DFT results

formula; space group; case; method; γ_surf [J/m²]
Sc3Y2N5(110) slab; I4/mmm; 4.7-Å-thick slab; PBE; 0.96
ordered Al0.5Ga0.5P0.5As0.5(010) slab; Pmc2_1; 20.4-Å-thick slab; PBEsol; 0.62